compound & symmetry & theory & result \\
\hline
hexagonal K$_{5}$PS & P6$_{3}$/mmc & r²SCAN+rVV10 & density 1.79 g/cm³; energy above competing phases 25 meV/atom; cohesive energy 2.33 eV/atom \\
rhombohedral Hf$_{2}$LuCsO$_{6}$ & R$\bar{3}$ & r2SCAN meta-GGA & density 6.32 g/cm³; energy above competing phases 69 meV/atom; cohesive energy 6.90 eV/atom \\
tetragonal Al$_{4}$CoFe$_{3}$ & P4/mmm & r2SCAN meta-GGA & density 5.66 g/cm³; energy above competing phases 15 meV/atom; cohesive energy 4.44 eV/atom; states at Fermi level 0.23 per eV per atom \\
orthorhombic ScSbO$_{4}$ & P2$_{1}$2$_{1}$2 & r²SCAN+rVV10 & density 5.55 g/cm³; cohesive energy 5.67 eV/atom \\
orthorhombic HfBiS$_{3}$Cl & Pnma & r²SCAN+rVV10 & density 5.53 g/cm³; cohesive energy 4.55 eV/atom \\
LiAu3 & Pm-3m & r2SCAN meta-GGA & density 15.23 g/cm³; energy above competing phases -25 meV/atom; cohesive energy 3.33 eV/atom; states at Fermi level 0.29 per eV per atom \\
tetragonal AgSrSeF & P4/nmm & r²SCAN+rVV10 & density 6.16 g/cm³; energy above competing phases -35 meV/atom; cohesive energy 4.46 eV/atom \\
orthorhombic Pt$_{3}$Ge$_{2}$ & Pnma & r2SCAN meta-GGA & density 14.13 g/cm³; energy above competing phases 157 meV/atom; cohesive energy 5.25 eV/atom; states at Fermi level 0.38 per eV per atom \\